DFT results

## MgTi$_{2}$Pd$_{9}$ [#123]
r²SCAN results
principal EFG component V$_{zz}$ at the Mg site: 0.25 ×10²¹ V/m²
asymmetry parameter η of the Mg EFG tensor: 0.00
modulus of the magnesium nuclear quadrupole coupling e²Qq/h: 1.22 MHz
highest NQR transition frequency for Mg: 0.367 MHz
principal EFG component V$_{zz}$ at the Ti site: -0.04 ×10²¹ V/m²

## Fe2NiPd [I4/mmm]
r²SCAN results
principal EFG component V$_{zz}$ at the Pd site: 0.44 ×10²¹ V/m²
asymmetry parameter η of the Pd EFG tensor: 0.00
modulus of the palladium nuclear quadrupole coupling e²Qq/h: 6.96 MHz
highest NQR transition frequency for Pd: 2.09 MHz

## Sc$_{2}$AuZn [#59]
r²SCAN results
principal EFG component V$_{zz}$ at the Sc site: 0.50 ×10²¹ V/m²
asymmetry parameter η of the Sc EFG tensor: 0.75
modulus of the scandium nuclear quadrupole coupling e²Qq/h: 2.69 MHz
highest NQR transition frequency for Sc: 0.541 MHz
principal EFG component V$_{zz}$ at the Zn site: 2.27 ×10²¹ V/m²
asymmetry parameter η of the Zn EFG tensor: 0.60

## CaCu2Ge2 [I4/mmm]
r²SCAN results
principal EFG component V$_{zz}$ at the Ca site: 0.37 ×10²¹ V/m²
asymmetry parameter η of the Ca EFG tensor: 0.00
modulus of the calcium nuclear quadrupole coupling e²Qq/h: 0.363 MHz
highest NQR transition frequency for Ca: 0.078 MHz
principal EFG component V$_{zz}$ at the Cu site: 0.09 ×10²¹ V/m²
asymmetry parameter η of the Cu EFG tensor: 0.00

## LiSrPuCl$_{6}$ [#163]
r2SCAN+U results
principal EFG component V$_{zz}$ at the Li site: -0.015 ×10²¹ V/m²
asymmetry parameter η of the Li EFG tensor: 0.22
modulus of the lithium nuclear quadrupole coupling e²Qq/h: 0.015 MHz
highest NQR transition frequency for Li: 0.007 MHz
principal EFG component V$_{zz}$ at the Sr site: -0.35 ×10²¹ V/m²
asymmetry parameter η of the Sr EFG tensor: 0.15

## La$_{3}$MgGa$_{2}$ [#123]
r²SCAN results
principal EFG component V$_{zz}$ at the Mg site: 0.70 ×10²¹ V/m²
asymmetry parameter η of the Mg EFG tensor: 0.00
modulus of the magnesium nuclear quadrupole coupling e²Qq/h: 3.34 MHz
highest NQR transition frequency for Mg: 1.00 MHz
principal EFG component V$_{zz}$ at the Ga site: -2.94 ×10²¹ V/m²
asymmetry parameter η of the Ga EFG tensor: 0.00

## BaIn$_{4}$Se$_{7}$ [#31]
r2SCAN+rVV10 results
principal EFG component V$_{zz}$ at the Ba site: 3.44 ×10²¹ V/m²
asymmetry parameter η of the Ba EFG tensor: 0.86
modulus of the barium nuclear quadrupole coupling e²Qq/h: 19.6 MHz
highest NQR transition frequency for Ba: 10.9 MHz

## K$_{3}$SnAs$_{3}$ [#8]
r2SCAN+rVV10 results
principal EFG component V$_{zz}$ at the Sn site: -18.6 ×10²¹ V/m²
asymmetry parameter η of the Sn EFG tensor: 0.41

## TaCo3B2 [Imma]
r²SCAN results
principal EFG component V$_{zz}$ at the Ta site: 5.12 ×10²¹ V/m²
asymmetry parameter η of the Ta EFG tensor: 0.26
modulus of the tantalum nuclear quadrupole coupling e²Qq/h: 393 MHz
highest NQR transition frequency for Ta: 83.6 MHz
principal EFG component V$_{zz}$ at the B site: 0.81 ×10²¹ V/m²
asymmetry parameter η of the B EFG tensor: 0.94

## BaMgIn$_{11}$ [#12]
r²SCAN results
principal EFG component V$_{zz}$ at the Ba site: 3.13 ×10²¹ V/m²
asymmetry parameter η of the Ba EFG tensor: 0.73
modulus of the barium nuclear quadrupole coupling e²Qq/h: 17.8 MHz
highest NQR transition frequency for Ba: 9.68 MHz
principal EFG component V$_{zz}$ at the Mg site: 0.61 ×10²¹ V/m²
asymmetry parameter η of the Mg EFG tensor: 0.36

## SrCuGa$_{2}$Si [#44]
r²SCAN results
principal EFG component V$_{zz}$ at the Sr site: 1.68 ×10²¹ V/m²
asymmetry parameter η of the Sr EFG tensor: 0.04
modulus of the strontium nuclear quadrupole coupling e²Qq/h: 12.4 MHz
highest NQR transition frequency for Sr: 2.07 MHz
principal EFG component V$_{zz}$ at the Cu site: -2.78 ×10²¹ V/m²
asymmetry parameter η of the Cu EFG tensor: 0.50

## MgAl$_{2}$Se$_{4}$ [#166]
r2SCAN+rVV10 results
principal EFG component V$_{zz}$ at the Mg site: -0.128 ×10²¹ V/m²
asymmetry parameter η of the Mg EFG tensor: 0.00
modulus of the magnesium nuclear quadrupole coupling e²Qq/h: 0.617 MHz
highest NQR transition frequency for Mg: 0.185 MHz
principal EFG component V$_{zz}$ at the Al site: -2.34 ×10²¹ V/m²
asymmetry parameter η of the Al EFG tensor: 0.00

## Ti$_{2}$MnSi$_{3}$ [#194]
r²SCAN results
principal EFG component V$_{zz}$ at the Ti site: -0.79 ×10²¹ V/m²
asymmetry parameter η of the Ti EFG tensor: 0.24
modulus of the titanium nuclear quadrupole coupling e²Qq/h: 4.72 MHz
highest NQR transition frequency for Ti: 1.01 MHz
principal EFG component V$_{zz}$ at the Mn site: -1.64 ×10²¹ V/m²
asymmetry parameter η of the Mn EFG tensor: 0.19

## Ba$_{2}$FeO$_{4}$ [#14]
r2SCAN+U results
principal EFG component V$_{zz}$ at the Fe site: 2.90 ×10²¹ V/m²
asymmetry parameter η of the Fe EFG tensor: 0.14

## Mg2TaRh5B2 [P4/mbm]
r²SCAN results
principal EFG component V$_{zz}$ at the Mg site: 0.19 ×10²¹ V/m²
asymmetry parameter η of the Mg EFG tensor: 0.70
modulus of the magnesium nuclear quadrupole coupling e²Qq/h: 0.927 MHz
highest NQR transition frequency for Mg: 0.258 MHz
principal EFG component V$_{zz}$ at the Ta site: -12.4 ×10²¹ V/m²
asymmetry parameter η of the Ta EFG tensor: 0.00

## NbRh [P4/mmm]
r²SCAN results
principal EFG component V$_{zz}$ at the Nb site: -1.43 ×10²¹ V/m²
asymmetry parameter η of the Nb EFG tensor: 0.00
modulus of the niobium nuclear quadrupole coupling e²Qq/h: 11.0 MHz
highest NQR transition frequency for Nb: 1.84 MHz
principal EFG component V$_{zz}$ at the Rh site: 3.70 ×10²¹ V/m²
asymmetry parameter η of the Rh EFG tensor: 0.00

## cesium cerium fluoride (Cs₃CeF₆) [Fm3̄m]
r2SCAN+U results
principal EFG component V$_{zz}$ at the Ce site: 0.00 ×10²¹ V/m²
principal EFG component V$_{zz}$ at the F site: -1.45 ×10²¹ V/m²
asymmetry parameter η of the F EFG tensor: 0.00

## Ba$_{6}$Zn$_{2}$Ga [#69]
r2SCAN+rVV10 results
principal EFG component V$_{zz}$ at the Zn site: 0.35 ×10²¹ V/m²
asymmetry parameter η of the Zn EFG tensor: 0.65
modulus of the zinc nuclear quadrupole coupling e²Qq/h: 1.02 MHz
highest NQR transition frequency for Zn: 0.286 MHz
principal EFG component V$_{zz}$ at the Ga site: -0.09 ×10²¹ V/m²
asymmetry parameter η of the Ga EFG tensor: 0.33

## La$_{4}$Mn$_{2}$As$_{5}$ [#164]
r2SCAN+rVV10 results
principal EFG component V$_{zz}$ at the Mn site: -1.59 ×10²¹ V/m²
asymmetry parameter η of the Mn EFG tensor: 0.00
modulus of the manganese nuclear quadrupole coupling e²Qq/h: 12.6 MHz
highest NQR transition frequency for Mn: 3.79 MHz

## CrFeRh$_{6}$ [#123]
r²SCAN results
principal EFG component V$_{zz}$ at the Cr site: -0.21 ×10²¹ V/m²
asymmetry parameter η of the Cr EFG tensor: 0.00
modulus of the chromium nuclear quadrupole coupling e²Qq/h: 0.767 MHz
highest NQR transition frequency for Cr: 0.383 MHz
principal EFG component V$_{zz}$ at the Fe site: -1.21 ×10²¹ V/m²
asymmetry parameter η of the Fe EFG tensor: 0.00

## Ag5ScF8 [I-4]
r²SCAN results
principal EFG component V$_{zz}$ at the Sc site: 0.30 ×10²¹ V/m²
asymmetry parameter η of the Sc EFG tensor: 0.00
modulus of the scandium nuclear quadrupole coupling e²Qq/h: 1.61 MHz
highest NQR transition frequency for Sc: 0.344 MHz

## Na$_{2}$NiSe$_{2}$ [#36]
r²SCAN results
principal EFG component V$_{zz}$ at the Ni site: -12.6 ×10²¹ V/m²
asymmetry parameter η of the Ni EFG tensor: 0.01
modulus of the nickel nuclear quadrupole coupling e²Qq/h: 49.4 MHz
highest NQR transition frequency for Ni: 24.7 MHz

## C$_{11}$H$_{19}$NO$_{6}$ [#2]
r2SCAN+rVV10 results
principal EFG component V$_{zz}$ at the N site: 2.32 ×10²¹ V/m²
asymmetry parameter η of the N EFG tensor: 0.72
modulus of the nitrogen nuclear quadrupole coupling e²Qq/h: 1.14 MHz
highest NQR transition frequency for N: 1.07 MHz

## NaPdH$_{2}$F$_{8}$ [#2]
r2SCAN+rVV10 results
principal EFG component V$_{zz}$ at the Na site: 0.97 ×10²¹ V/m²
asymmetry parameter η of the Na EFG tensor: 0.79
modulus of the sodium nuclear quadrupole coupling e²Qq/h: 2.44 MHz
highest NQR transition frequency for Na: 1.34 MHz
principal EFG component V$_{zz}$ at the H site: 3.69 ×10²¹ V/m²
asymmetry parameter η of the H EFG tensor: 0.01